Q: What does GFN1-xTB (tight binding) give for Sn3Ge2Si3 (space group Cm)?
A: The aggregate compressional wave velocity VP is 4.436 km s⁻¹, the vt (polycrystal) is 2.105 km s⁻¹ and the Debye temperature (elastic) is 236.9 K.

Q: What does DFT-PBEsol give for TaMoSi (space group Ima2)?
A: The aggregate compressional wave velocity VP is 5.961 km s⁻¹, the vt (polycrystal) is 3.259 km s⁻¹ and the Debye temperature (elastic) is 438.3 K.

Task: estimate the DFT-PBEsol result for NbMoN (space group Pmn21).
Answer: aggregate compressional wave velocity VP 7.298 km s⁻¹, vt (polycrystal) 3.923 km s⁻¹ and Debye temperature (elastic) 561.5 K

Q: What does PET-MAD-S 1.6 (machine-learned potential) give for Fr2AgBiCl6 (space group Fm-3m)?
A: The aggregate compressional wave velocity VP is 2.965 km s⁻¹, the vt (polycrystal) is 1.522 km s⁻¹ and the Debye temperature (elastic) is 160.7 K.

Q: What does DFT-HSE06 give for Nb4Co3Ir (space group I4/mmm)?
A: The aggregate compressional wave velocity VP is 5.539 km s⁻¹, the vt (polycrystal) is 2.524 km s⁻¹ and the Debye temperature (elastic) is 349.3 K.

Q: What does DFT-PBEsol give for PoAlGaS4 (space group I-4)?
A: The aggregate compressional wave velocity VP is 3.351 km s⁻¹, the vt (polycrystal) is 2.188 km s⁻¹ and the Debye temperature (elastic) is 250.2 K.

Q: What does DFT-PBEsol give for Ba2Au2Zn (space group Immm)?
A: The aggregate compressional wave velocity VP is 2.621 km s⁻¹, the vt (polycrystal) is 1.299 km s⁻¹ and the Debye temperature (elastic) is 142.5 K.

Task: estimate the DFT-PBEsol result for In3Ga2AsP4 (space group Imm2).
Answer: aggregate compressional wave velocity VP 4.984 km s⁻¹, vt (polycrystal) 2.761 km s⁻¹ and Debye temperature (elastic) 318.9 K

Task: estimate the DFT-PBEsol result for Ru4Al3Sn (space group Im-3m).
Answer: aggregate compressional wave velocity VP 6.410 km s⁻¹, vt (polycrystal) 3.539 km s⁻¹ and Debye temperature (elastic) 487.4 K

Task: estimate the PET-OMat-S (machine-learned potential) result for Al3InP3Sb (space group Pmm2).
Answer: aggregate compressional wave velocity VP 5.720 km s⁻¹, vt (polycrystal) 3.233 km s⁻¹ and Debye temperature (elastic) 369.7 K

Task: estimate the DFT-HSE06 result for Sc4HfZrIn2 (space group I4/mmm).
Answer: aggregate compressional wave velocity VP 4.810 km s⁻¹, vt (polycrystal) 2.807 km s⁻¹ and Debye temperature (elastic) 325.6 K

Q: What does DFT-PBEsol give for Nb3VNi8 (space group Immm) (remark: doubtful: it relaxed to a cell whose proportions differ from the given one's by over 8%)?
A: The aggregate compressional wave velocity VP is 5.878 km s⁻¹, the vt (polycrystal) is 2.659 km s⁻¹ and the Debye temperature (elastic) is 385.6 K.

Q: What does DFT-PBEsol give for Li4Zn4As3P (space group Cm)?
A: The aggregate compressional wave velocity VP is 4.980 km s⁻¹, the vt (polycrystal) is 2.897 km s⁻¹ and the Debye temperature (elastic) is 380.9 K.

Task: estimate the DFT-PBEsol result for MgCdZnTeSe2 (space group Pm).
Answer: aggregate compressional wave velocity VP 3.801 km s⁻¹, vt (polycrystal) 1.838 km s⁻¹ and Debye temperature (elastic) 203.8 K

Q: What does PET-OMAD-S (machine-learned potential) give for RhZnSn (space group F-43m)?
A: The aggregate compressional wave velocity VP is 3.962 km s⁻¹, the vt (polycrystal) is 1.475 km s⁻¹ and the Debye temperature (elastic) is 188.7 K.

Q: What does DFT-PBEsol give for NbMo3CN (space group Imm2)?
A: The aggregate compressional wave velocity VP is 7.448 km s⁻¹, the vt (polycrystal) is 4.240 km s⁻¹ and the Debye temperature (elastic) is 609.6 K.